Calculated properties

1. ordered MnGaAl<sub>0.5</sub>In<sub>0.5</sub> [No. 38]: AM05 density of states within about 0.4 eV of the Fermi level 0.602 states/eV per atom, spin polarisation near the Fermi level -7.56 %, largest spin moment on one atom 1.552 μB
2. TiNiAl<sub>2</sub> intermetallic [No. 156], substitutional Au on the Ni site (Au<sub>Ni</sub>), 1 in 9: r²SCAN density of states within about 0.4 eV of the Fermi level 0.657 states/eV per atom
3. BiPt<sub>5</sub>Si [No. 123], neutral Pt on the Bi site (Pt<sub>Bi</sub>), 28-atom cell: vdW-DF-cx (remark: doubtful: the average over energy may be far from the value at the Fermi level itself, and can even change the other way) density of states within about 0.4 eV of the Fermi level 0.493 states/eV per atom
4. Mn<sub>2</sub>Co<sub>3</sub>Ni<sub>3</sub> intermetallic [No. 99], substitutional Cu on the Co site (Cu<sub>Co</sub>) (next to 4 Co, 4 Mn and 4 Ni), 16.7% Cu: TASK density of states within about 0.4 eV of the Fermi level 0.736 states/eV per atom, spin polarisation near the Fermi level -62.07 %, net spin moment of the cell 27.1 μB, largest spin moment on one atom 3.641 μB